First-principles data

Compound; Case; Functional; Remark; Diffusion activation energy Q = E_f + Em along [11-1], stoichiometric crystal at 300 °C [eV]; E_f + Em, diffusion ⊥ [11-1], stoichiometric, 300 °C [eV]
W-site vacancy on the Si-terminated (112) surface of C11b WSi2; surface atoms displaced to the lowest-energy structure found in the as-cut cell; r²SCAN; "this method missed its lab check on pure metals' adatoms; its lowest form is Si vacancy plus W vacancy plus Si adatom; a lower path may exist; may depend on the cell's size; this form of the face wouldn't be stable in equilibrium; may not be converged with the cell's size"; 5.84; 5.78